Calculated properties

Within HSE06 (relaxed in HSE06), interstitial H in non-crystalline In₂O₃ (180-atom cell, configuration 5, Fermi energy at the conduction band edge, ½H₂ reference) (remark: a learned potential made the glass; the activation energy is too high, to judge by measurements) is found to have a lowest formation energy plus long-range migration barrier (charge +1) of -0.27 eV.
hydrogen interstitial defect in a-Sn-Zn-O, Sn/Zn = 1/1 (averaged over samples, E_F at the CBM, relative to ½H₂) was studied in r²SCAN (remark: a learned potential made the glass; the activation energy is too high, to judge by measurements on In-Ga-Zn oxides), where its lowest formation energy plus long-range migration barrier (charge +1) equals -0.18 eV.